Calculated properties

[r²SCAN] cubic CrGaIrRu(1 1 0) (F4̄3m, cubic), film 6.3 angstroms in thickness (remark: not the ground state; doubtful): specific surface energy = 2.41 J m⁻²
[r²SCAN] rhombohedral CaCrLa₂O₆ (R3̄, rhombohedral): cell parameter a = 5.799 Å, cell parameter along the c axis = 13.52 Å
[r²SCAN+D3(BJ)] monoclinic NiPtS₄ (P2/m, monoclinic): average interlayer spacing = 4.935 Å
[MACE-MPA-0 (machine-learned potential)] Zr4WZn3 (P4/mmm): lowest optical phonon frequency at Γ (imaginary shown as negative) = 66.53 cm^-1
[GAM] monoclinic Cd₃Se₄TeZn₂ (Cm, monoclinic): ΔHf = -0.48 eV/atom
[HSE] monoclinic Ba₃Ge₄Pd₂ (C2/m, monoclinic) (remark: doubtful: it includes the strain energy of another functional's geometry): ΔHf = -0.72 eV/atom
[r²SCAN] fcc Cu, Cr_{Cu}, sublattice concentration 1/27: D(E) averaged from about 0.4 eV below to about 0.4 eV above EF = 0.293 states/eV per atom, net magnetic moment of the simulation cell (spin only) = 4.06 Bohr magnetons, highest spin magnetic moment among all atomic sites = 3.488 Bohr magnetons
[DD-PBE0] orthorhombic MgO₆Pt₃ (Cmmm, orthorhombic): computed largest spacing between adjacent energy levels near the Fermi level = 0.892 eV, computed ε(lowest unoccupied) − ε(highest occupied) = 0.892 eV
[r²SCAN] orthorhombic MgSe₄TeZn₄(0 1 0) (Imm2, orthorhombic), film 6.1 angstroms in thickness: VBM depth below vacuum = 5.48 eV
[GGA-PBEsol] tetragonal As₂CuDy(1 0 0) (P4/nmm, tetragonal), film 3.9 angstroms in thickness: computed energy band gap = 0.00 eV
[Stillinger-Weber (force field)] triclinic Cd₂Hg₃S₅TeZn (P1, triclinic): polycrystalline shear wave velocity = 2.107 km s⁻¹, elastic Debye temperature θD = 238.4 K
[PBEsol+SOC] orthorhombic Li₂O (Pnma, orthorhombic), Fe_{Li} (3-fold site), sublattice concentration 1/16: net magnetic moment of the simulation cell (spin only) = 2.998 Bohr magnetons, highest spin magnetic moment among all atomic sites = 2.726 Bohr magnetons, magnitude of the largest atomic orbital magnetic moment = 0.172 Bohr magnetons
[PET-OMat-S (machine-learned potential)] orthorhombic Ag₃PSe₄ (Pmn2₁, orthorhombic), Ge_{Se} (site 1 of 3), sublattice concentration 1/16: substitutional energy = 1.16 eV
[r²SCAN+D3(BJ)-ATM] monoclinic Al₅NbTi₄ (Cm, monoclinic), Nbᵢ⁰, supercell size: 30 atoms, reference: pure elements (remark: doubtful: a label or description may not fit the structure that was computed): formation energy = 2.44 eV
[HSE] tetragonal Al₂Ni₃Zn(1 1 0) (P4/mmm, tetragonal), film 4.1 angstroms in thickness (remark: doubtful): WF = 4.60 eV
[SCAN0] monoclinic Mo₂O₉Zn₃ (P2₁/m, monoclinic), molybdenum-site vanadium (site 1 of 2), sublattice concentration 1/4 (remark: doubtful): net magnetic moment of the simulation cell (spin only) = 0.250 Bohr magnetons, highest spin magnetic moment among all atomic sites = 0.076 Bohr magnetons